DFT results

Crystal  Symmetry  Case  Functional  Remark  Work function φ [eV]
hexagonal Co$_3$Ag(11$\bar{2}$0) surface  P$\bar{6}$m2  d$_{slab}$ = 5.2 Å  GGA-PBEsol  -  4.5
Pd$_2$Au$_5$Ag$_2$  -  film, in (001) orientation,, thickness ≈ 8 Å, indices referred to the ordered cell  rev-vdW-DF2  -  5.1
TiSn$_4$S$_5$Se$_5$  -  P atom occupying a S lattice site (site 1 of 5) in a sheet, 1 out of 10  GGA-PBEsol  doubtful: it relaxed to a cell whose proportions differ from the given one's by over 8%  5.9
RhCo3  P63/mmc  (0001) surface, 6.1 Å film  r²SCAN  -  4.9
TaRh2Al  P4/mmm  (110) surface, 8.1 Å film  HSE  -  4.6
cubic Y$_2$ZnAl(1 1 0) surface  Fm$\bar{3}$m  d$_{slab}$ = 7.5 Å  r²SCAN+D3(BJ)-ATM+SOC  -  3.7
monoclinic CoAg$_3$Cu$_2$(1 0 0) surface  C2/m  d$_{slab}$ = 4.1 Å  GGA-PBEsol  -  4.5
CaLaS$_2$  -  film, in (110) orientation,, approx. thickness: 12 Å, orientation: {100} (parent cubic basis), substitution: Pb for outermost Ca  HSE  -  1.9
Ti4Nb3Pt2  -  (10-10) film, about 8 Å thick (on the ordered crystal's own axes)  r²SCAN  -  3.9
hexagonal RuB(10$\bar{1}$0) surface  P6$_3$/mmc  d$_{slab}$ = 9.8 Å  r²SCAN  -  5.1
Sc$_2$Te  -  film, in (100) orientation,, around 8 angstroms thick, outermost scandium swapped out for hafnium  HSE  -  3.7
rhombohedral BaSr$_2$Mg$_2$In$_2$(11$\bar{2}$0) surface  R$\bar{3}$m  d$_{slab}$ = 5.2 Å  GGA-PBEsol  -  2.8